Simulation summary

HSE06 with spin-orbit coupling run on orthorhombic Li2HgSnTe4 [Pmn2_1] finished: HSE06 lowest direct band gap minus fundamental band gap, both including spin–orbit coupling = 0.00 eV